r2SCAN+rVV10 gives Rb4Cd3Cl10 (I4/mmm) (remark: has imaginary modes; without LO-TO splitting) a highest phonon wavenumber at q = 0 (without LO–TO splitting) of 269 cm-1.
r2SCAN+U gives BaMn(AsO4)2 (C2/m) (remark: without LO-TO splitting) a highest phonon wavenumber at q = 0 (without LO–TO splitting) of 913 cm-1.
r²SCAN gives NbN (I41md) (remark: without LO-TO splitting) a highest phonon wavenumber at q = 0 (without LO–TO splitting) of 585 cm-1.
r²SCAN predicts that TiCuSn (P63mc) (remark: without LO-TO splitting) has a highest phonon wavenumber at q = 0 (without LO–TO splitting) of 236 cm-1.
r2SCAN+rVV10 predicts that CdIn4P4S (R3m) (remark: without LO-TO splitting) has a highest phonon wavenumber at q = 0 (without LO–TO splitting) of 335 cm-1.
r2SCAN+U gives TbFeO3 (Pnma) (remark: without LO-TO splitting) a highest phonon wavenumber at q = 0 (without LO–TO splitting) of 653 cm-1.
r2SCAN+rVV10 predicts that LiAsF6·3H2O (P63mc) (remark: without LO-TO splitting) has a highest phonon wavenumber at q = 0 (without LO–TO splitting) of 3805 cm-1.
r2SCAN+rVV10 gives KScCl4 (Pbcn) (remark: has imaginary modes; without LO-TO splitting) a highest phonon wavenumber at q = 0 (without LO–TO splitting) of 380 cm-1.